{"compound": "sodium manganese silicate (Na2MnSiO4)", "space_group": "Pc", "system": "Sr-on-Na substitution (Sr(Na)) (site 1 of 2), 1 out of 8", "method": "PBEsol", "remark": "doubtful: the moment doesn't fit the electron count, so bands are partly filled on this k-mesh", "total spin magnetic moment of the cell [μ_B]": 20.11, "maximum local spin moment [μ_B]": 4.052}
{"compound": "Ag1 La1 O1 Se1", "space_group": "P4/nmm", "system": "(101) facet, t_film = 11.2 Å", "method": "PBEsol", "calculated smallest direct gap [eV]": 1.091}
{"compound": "Ca1 Rb2 S1 Se3 Zn2", "space_group": "Cm", "method": "HSE06", "ρ [g/cm^3]": 4.042, "mean nearest-neighbour distance [angstrom]": 2.721, "length of lattice vector a [angstrom]": 15.81, "b lattice parameter [angstrom]": 4.142, "unit cell dimension c [angstrom]": 8.135, "angle β between the conventional lattice vectors a and c [deg]": 109.6}
{"compound": "Au1 Hf1 In1", "space_group": "I4/mmm", "system": "neutral In-site vacancy (V(In)), 30-atom supercell, elemental reference states", "method": "PBEsol", "formation energy E_f [eV]": 1.41}
{"compound": "Br1 H1 O1 Zr1", "space_group": "R3m", "method": "HSE06+D3", "volume per atom [Å^3/atom]": 14.8}
{"compound": "SnGe2SiS8", "space_group": "P2", "method": "HSE06", "bulk elastic modulus [GPa]": 21}
{"compound": "Pt9 Y1 Zr2", "space_group": "P4/mmm", "method": "vdW-DF2", "remark": "doubtful: the result may owe much to the strain of another method's geometry", "density of states within about 0.4 eV of the Fermi energy [states/eV per atom]": 0.355}
{"compound": "Al1 Cu2 Ni12 Pt1", "space_group": "I4/mmm", "method": "PBEsol", "density of states within about 0.4 eV of the Fermi energy [states/eV per atom]": 1.294, "spin polarization P close to the Fermi level [%]": -36.01, "maximum local spin moment [μ_B]": 0.507, "enthalpy of mixing ΔH_mix from the P4/mmm end members PtNi6Cu and AlNi6Cu [meV atom⁻¹]": -8.327}
{"compound": "ordered Cd0.75Zn0.25S0.75Te0.25", "space_group": "R3m", "system": "(11-20) facet, t_film = 12.4 Å", "method": "TASK", "electron affinity (EA) [eV]": 3.71}
{"compound": "O3 Sc1 V1", "space_group": "R3c", "method": "PBEsol", "density of states within about 0.4 eV of the Fermi energy [states/eV per atom]": 0.475, "spin polarization P close to the Fermi level [%]": 94.82, "maximum local spin moment [μ_B]": 1.753, "enthalpy of mixing ΔH_mix from the R-3c end members V2O3 and Sc2O3 [meV atom⁻¹]": 48.26}
{"compound": "Cd1 K2 N12", "space_group": "C2/m", "system": "neutral K-site vacancy (V(K)), cell size N_atoms = 45", "method": "LDA", "maximum local spin moment [μ_B]": 0.059}
{"compound": "Nb5 Ni4 P4", "space_group": "P-1", "system": "Co-on-Ni substitution (Co(Ni)), 1 out of 8", "method": "PBEsol", "substitution energy E_sub [eV]": 0.17}